crystal  space group  system  functional  remark  result
γ-CuBr  F-43m, No. 216  +2% (111) biaxial strain  DFT-PBE  doubtful  mean in-plane stress, positive in tension 1.373 GPa
Ni-Co-Sn compound NiCo2Sn2  P3m1, No. 156  -  LAK  doubtful: it includes the strain energy of another functional's geometry  formation energy 0.39 eV per atom
BN  P63/mmc  +1% biaxial strain in the (0001) plane  r2SCAN+rVV10  -  energy relative to the unstrained cell 6.110 meV/atom; mean in-plane stress, positive in tension 10.72 GPa
α-Bi  -  uniaxial strain ε = -1.5% along [1-100]  PW91  -  energy relative to the unstrained cell 1.446 meV/atom; uniaxial stress, positive in tension -0.732 GPa
hexagonal close-packed La  -  -  DFT-PBEsol  doubtful: the k-mesh, or the interpolation on it, may be too coarse  mean distance to the nearest neighbour 3.648 Å; shortest distance from La to its first shell of neighbours 3.648 Å; longest distance from La to its first shell of neighbours 3.658 Å
Mg2Zn2S3Se  P3m1  -  DFT-PBE  -  volume 22.5 Å³ per atom
titanium vanadium silicide (TiVSi4)  F222, No. 22  at 3 GPa  DFT-PBE  -  volume 13.2 Å³ per atom
Hf-Al compound HfAl  P-6m2, No. 187  at the lattice parameters of TiAl  DFT-PBEsol  -  density of states within about 0.2 eV of the Fermi level 0.951 states/eV per atom; mean Fermi velocity 4.149 10⁵ m/s
titanium iridium silicide (Ti3IrSi4)  Pm, No. 6  uniaxial strain ε = -0.75% along [100]  DFT-PBE  -  density of states within about 0.2 eV of the Fermi level 0.568 states/eV per atom
LiGaSSe  P3m1, No. 156  -  PET-OMat-S (machine-learned potential)  doubtful: it includes the strain energy of another functional's geometry  formation energy -0.63 eV per atom
ScCu2  I4/mmm  -  DFT-PBEsol  -  density 6.531 g/cm³; mean distance to the nearest neighbour 2.645 Å; lattice constant a 3.254 Å; lattice constant c 8.261 Å; mean distance from the Cu site to its 10 nearest neighbours 2.691 Å
In4Sb3P  P-43m, No. 215  -  DFT-PBE  doubtful  Vickers hardness (empirical estimate) 2.291 GPa; longitudinal speed of sound in a polycrystal 3.409 km/s; transverse speed of sound in a polycrystal 1.699 km/s; elastic Debye temperature 175.6 K